Computed values

| Formula | Symmetry | System | Functional | Remark | Magnetic moment per atom [Bohr magnetons per atom] |
|---|---|---|---|---|---|
| Co3 Mn4 Rh1 | I4/mmm | (100) slab, 10.1 Å film | BEEF-vdW | - | 2.26 |
| Co1 Cr1 V2 | P4/mmm | (110) slab, 4.1 Å film | PBEsol+SOC | - | 0.14 |
| Hf1 Mo1 O4 | Cmmm | (100) slab, 10.0 Å film | HSE12 | - | 0.33 |
| Mn1 Ni3 | I4/mmm | (100) slab, 7.0 Å film | BEEF-vdW | not the ground state | 1.36 |
| VPtS2Se2 | C2/m | sheet, 2 layers | LDA | - | 0.10 |
| B2 uranium arsenide | - | (110) slab, 9.8 Å film | r2SCAN | - | 1.48 |
| Al2 Co4 Sc1 Zr1 | P4/mmm | - | HSE06 | - | 0.58 |
| Fe2 Ni7 | P-31m | (0001) slab, 18.1 Å film | optB88-vdW | - | 1.09 |